Calculated properties

Q: What does r2SCAN give for an In atom (bonded to 5 O; 2.45 Å from the defect) at an O vacancy holding two H (charge +2; as one H on metal and a hydroxyl; the missing O was bonded to 1 In, 1 Ga and 1 Zn; nearest metals Zn at 1.9 Å, In at 2.1 Å, Ga at 2.7 Å, Zn at 3.4 Å and Zn at 3.4 Å) in low-density amorphous InGaZnO$_{4}$ (5.53 g/cm³) (remark: not checked against measurements; a learned potential made the glass; without the cell's charged background, about 0.2 eV higher per unit of positive charge; with the core hole its sign may differ)?
A: The initial-state indium 1s core-electron binding energy minus its mean value in the film without defects is 0.34 eV and the defect-induced initial-state shift in the In 1s binding energy of the same atom is 0.45 eV.